the gas-phase ion-pair formation e⁻ + nOctSH → CH3CH2CH2CH2CH2CH2CH2CHSH⁺ + H⁻ + e⁻ (parent molecule: 1-octanethiol) was studied in B2GP-PLYP-D3(BJ)//ωB97X-D3(BJ) (remark: not checked against measurements), where its 0 K thermochemical limit for the reaction equals 9.97 eV.
Within B2GP-PLYP-D3(BJ)//ωB97X-D3(BJ), the reaction Rh(O)H2(g) + e⁻ → Rh(O)H⁻(g) + H(g) (remark: not checked against measurements; a ground state's spin is unsure) is found to have a 0 K thermochemical limit for the reaction of 0.41 eV.
the appearance of H⁺ from gaseous InHF under electron impact (co-products: InF + 2 e⁻) was studied in B2GP-PLYP-D3(BJ)//ωB97X-D3(BJ) (remark: not checked against measurements), where its 0 K thermochemical limit for the reaction equals 14.14 eV.
the gas-phase dissociative electron attachment e⁻ + Si(nBu)Cl3 → Si(nBu)Cl2 + Cl⁻ was studied in B2GP-PLYP-D3(BJ)//ωB97X-D3(BJ) (remark: not checked against measurements), where its 0 K thermochemical limit for the reaction equals 1.23 eV.